Computed values

When the gas-phase oxidative addition Ir(EtCp)(CO) + CH3OH → IrH(CH3O)(EtCp)(CO) is calculated with ωB97X-D3(BJ), the reaction entropy ΔS_r (298 K, 1 bar) is -194.5 J/(mol K) and the change in zero-point energy on reaction is 2.1 kJ/mol. We ran ωB97M-V/SMD//B3LYP-D4 on Si-O bond cleavage in Si(C6H5)(OH)2-OSiH3 by OH⁻ in water (cluster model of a low-k film or silane monolayer) (associative attack at 1 molar etchant, with 3 more water molecules included explicitly) (remark: this method missed its lab check) and found that its electronic complexation energy (reactant complex minus separated reactants) is -93.8 kJ/mol, its electronic energy of the first transition state (Si-O bond formation) relative to the separated reactants is -44.8 kJ/mol, its electronic energy ΔE of the addition intermediate referenced to the free reactants is -76.6 kJ/mol, its TS2 electronic energy (Si-O bond breaks, vs. free reactants) is -54.1 kJ/mol and its relative electronic energy of the product complex (separated reactants set to zero) is -93.3 kJ/mol. When an O atom (bonded to 2 In and 2 Zn; 2.64 Å from the defect) at an O vacancy holding one H (charge +1; as H on metal; the missing O was bonded to 1 In, 1 Ga and 2 Zn; nearest metals Ga at 1.8 Å, Zn at 2.2 Å, In at 2.5 Å, Zn at 2.9 Å and Ga at 3.2 Å) in amorphous In-Ga-Zn oxide (In:Ga:Zn = 1:1:2) is calculated with DFT (r2SCAN) (remark: not checked against measurements; a learned potential made the glass; without the cell's charged background, about 0.2 eV higher per unit of positive charge; with the core hole its sign may differ), the initial-state O 1s core-level binding energy shift relative to the O average in the defect-free film is 0.03 eV and the initial-state contribution to the O 1s binding energy shift, referenced to the same atom with no defect present is 0.33 eV. We ran LAK on r2SCAN geometries on an O atom (bonded to 1 Ga and 3 Zn; 2.68 Å from the defect) at interstitial H (charge -1; as H on metal; nearest metals Zn at 1.6 Å, Zn at 1.7 Å, Ga at 2.8 Å, Ga at 3.3 Å and Zn at 3.4 Å) in amorphous GaZnO_x (Ga/Zn = 1/1) (remark: such values missed their lab check; a learned potential made the glass; usually not the lowest form at this charge; includes a lasting rearrangement of the glass) and found that its ¹⁷O C_Q is -2.50 MHz. We ran DFT (PBEsol) on the band of the O-H stretch of OH bonded to Ga (one mode per cell) at the reacting site after the step O-MoO2Cl* + H2O → O-MoO2(OH)* + HCl (earlier: MoO2Cl2 binds at O-H and loses Cl as HCl) on amorphous InGaZnO4 with 6.9 OH per nm² (1.2 nm² cell) (remark: not checked against measurements; one small patch, and a learned potential made the glass; the product may have lower forms) and found that its infrared intensity I_⊥ (per cell, field perpendicular to the surface plane) is 18 km/mol. We ran hybrid DFT (HSE06) on the (H_i–Mg_In) defect complex in zinc-blende InP (lowest formation energy configuration for each q) (remark: it may have changed its form) and found that its change in defect formation energy at -2% biaxial strain in the (001) plane, most favorable orientation, charge state 0 is 38 meV. We ran HSE06 on r2SCAN+rVV10 geometries on Zn-Zr co-doped h-BN-like AlN (16.7% Zn, 16.7% Zr of cation sites), constrained to be planar (epitaxial constraint: wurtzite-phase (0001), biaxial strain +1%, single quasirandom configuration, Al32Zn8Zr8N48) (remark: this method missed its lab check) and found that its calculated bandgap (counting any defect levels) is 1.8 eV. When the reaction Al(N(CH3)2)3* + NiCl2* → Al(N(CH3)2)3Cl* + NiCl* on Al-terminated NiAl(100) is calculated with optB88-vdW//rev-vdW-DF2 (remark: this method puts whole depositions too far uphill), the reaction energy E_rxn, non-interacting separate adsorbates is 0.03 eV. We ran r2SCAN+rVV10 on the reaction O-V(NEtMe)3* → O-VH(NEtMe)2* + MeN=CHMe (β-hydride elimination; following O-H* + V(NEtMe)4 → O-V(NEtMe)3* + HNEtMe; the grafted V is bonded to one O of the surface) on hydroxylated α-cristobalite SiO2(101) with 4.9 single silanols per nm² (surface supercell of 1.63 nm²) and found that its d(V-H) of the new bond, product is 1.69 Å. When an O atom (bonded to 3 Ga; 2.90 Å from the defect) at interstitial H (charge -1; as a hydroxyl; nearest metals Ga at 2.5 Å, Ga at 2.5 Å, Ga at 2.7 Å, Ga at 3.2 Å and Ga at 3.2 Å) in am-Ga2O3 is calculated with DFT (r2SCAN) (remark: not checked against measurements; a learned potential made the glass; metals trap two of the electrons; without the cell's charged background, about 0.2 eV higher per unit of positive charge; with the core hole its sign may differ), the initial-state O 1s core-level binding energy shift relative to the O average in the defect-free film is 0.52 eV and the initial-state contribution to the O 1s binding energy shift, referenced to the same atom with no defect present is -0.07 eV. We ran RPBE on Mn-for-Sc substitution at the Σ3 (112)[1-10] STGB of L1₂-ordered Al3Sc (0.61 at/nm² of solute) (remark: not checked against measurements) and found that its E_seg at the most stable site vs. the same site type in bulk Al3Sc (negative if bound) is -0.80 eV. When the etch step (*Ge)GeF3 + HCl(g) → *GeH + GeClF3(g) (HCl breaking the last Ge-Ge back bond; once the site has reacted with 2 HF) on H/Ge(111) at a coverage of one H on every top-layer Ge atom (in-plane cell area of 1.25 nm²) is calculated with HSE06-D3(BJ)//r2SCAN+rVV10 (remark: r2SCAN+rVV10 missed its lab check on barriers; its electronic state is in doubt), the activation energy from the adsorbed state is 2.14 eV and the E_TS (relative to separated reactants) is 1.80 eV. When an O atom (of a hydroxyl; neighbours In at 2.16 Å (which has 6 O), In at 2.20 Å (5 O), Ga at 2.26 Å (6 O); H at 0.989 Å; 0.99 Å from the defect) at interstitial H (charge +1; as a hydroxyl; nearest metals Ga at 2.3 Å, In at 2.5 Å, In at 2.5 Å, Ga at 2.7 Å and Ga at 2.9 Å) in amorphous InGaO_x (In/Ga = 1/2) (1 eV smearing, energy calibration from the experimental ZnO peak position) is calculated with r2SCAN with half a core hole (remark: not checked against measurements; a learned potential made the glass), the peak absorption cross section at the oxygen K edge (1st peak out of 2) is 0.62 Mb and the oxygen K-edge photoabsorption cross section at peak 2 of 2 is 1.42 Mb. When the TiN(153) surface (space group Fm-3m) (stepped surface vicinal to Ti-ended (111), unreconstructed, first excited edge termination in PBEsol at mid-range μ, 2-fold coordinated Ti as least-coordinated atom, stoichiometric edge) is calculated with DFT (PBEsol) (remark: not checked against measurements), the surface energy σ (chemical potentials midway between the pure elements' limits) is 3.8 J m-2. When the first transition structure for H3O⁺-assisted scission of the Ti-O bond of Ti(OH)F2-OTi(OH)3, a molecular model of TiO2, by HF in water (3 further explicit waters, etchant at 1 mol/L, its parts already together, a path on which the metal first binds the new group; at this point: Ti-F forms and H transfer) is calculated with ωB97M-V/SMD//B3LYP-D4, the Ti(central)–O(leaving) Wiberg index is 0.91, the charge of the central Ti in Knizia's intrinsic atomic orbital scheme is 1.58 e, the IAO charge q(O) of the leaving atom is -0.66 e and the WBI of the forming Ti–F bond is 0.03. When zinc on the hafnium site near the interface of a-HfO2 on a-In3GaZn2O8 (5.4 Å from interface 1 in a-HfO2, coordinated by 6 O) is calculated with hybrid DFT (HSE06) (remark: one site in one model), the total spin magnetisation in charge state -1 is 1 μ_B, the shortest bond length of the Zn atom, to O, charge state -1 is 2.003 Å, the q_IAO(Zn), charge state -1 is 1.51 e and the maximum on-site spin moment from Hirshfeld partitioning, on O, charge state -1 is 0.56 μ_B. When the reactant complex of the gas-phase protolysis Ta(OH)3Br2 + H2O → Ta(OH)4Br + HBr (singlet) is calculated with PW6B95-D3(BJ)//ωB97X-D3(BJ) (remark: not checked against measurements), the enthalpy change from the free reactants at 298 K is -60.3 kJ/mol. When N on O's site next to Y on Hf's site in HfZrO4 (space group Pc) (polar orthorhombic phase, Hf and Zr in alternate (001) planes, charge 0, on the O site with 2 Zr at 2.04 to 2.16 Å and 1 Hf at 2.13 Å) is calculated with DFT (r2SCAN), the Bader charge on a single O atom at 4.2 Å from the defect centre is -1.34 e and the Bader charge on a single O atom at 5.6 Å from the defect centre is -1.32 e. We ran RPBE//rev-vdW-DF2 on the reaction CH3CH2OH* + Br* → CH3CH2O* + HBr* on Mo(110) precovered with 5.3 Br per nm² (A = 1.12 nm²) (remark: the layer rearranges into a higher form than its reference, and a lower one may exist) and found that its activation energy relative to the separately adsorbed reactants is 1.47 eV, its reverse activation energy relative to the separately adsorbed products is 0.31 eV and its transition-state energy relative to that on the clean surface, both referenced to the gas phase is 0.95 eV. We ran LAK on r2SCAN geometries on an O atom (bonded to 3 In and 1 Zn; 3.81 Å from the defect) at interstitial H (charge -1; as H on metal; nearest metals In at 1.9 Å, In at 2.0 Å, In at 2.6 Å, In at 3.2 Å and In at 3.5 Å) in amorphous InZnO_x (In/Zn = 1/1) (remark: such values missed their lab check; a learned potential made the glass; usually not the lowest form at this charge) and found that its ¹⁷O C_Q is 2.88 MHz. When the reaction AlH3(N(CH3)3)* → AlH2(N(CH3)3)* + H* on Ir(111) precovered with 1.9 hfac per nm² (1.61 nm² cell, hfac: hexafluoroacetylacetonate) is calculated with harmonic transition-state theory on rev-vdW-DF2 (remark: this method missed its lab check on clean surfaces' barriers; may be too fast, as any rise to the separated fragments isn't counted), the log₁₀ of the reaction probability per gas-surface collision at 300 °C, without blocking by the layer is 0.0. We ran r2SCAN+rVV10 on the removal of one surface atom as TiF4(g) on initially bare tetragonal SrTiO3(001), TiO2-ended, after replacing 7.4 O per nm² by 2 F each (1.21 nm² cell) (remark: not checked against measurements; a rebuilt layer, which a real surface needn't reach; an upper bound; the slab may be too thin) and found that its removal energy at the easiest site found, with any ligands taken from the surface is 5.60 eV. When Ge on Ga's site next to a vacancy of N in wurtzite GaN (space group P63mc) (net spin 0 μB at charge +2 and 1 μB at charge +1, in a metastable form at charge +1) is calculated with HISS (remark: the pair isn't bound at some charges; from an extrapolated curve; such barriers missed their lab check, and real ones can be far lower), the classical barrier to electron trapping by the defect in charge state +2, from configuration-coordinate curves is 0.06 eV. We ran HSE06 on r2SCAN geometries on aluminum interstitial in amorphous MgAl2O4 (charge q = 0, average of all cells) (remark: not checked against measurements; a learned potential made the glass; a lower path may be missing) and found that its activation barrier for moving 10 Å from the ground-state site is 1.96 eV.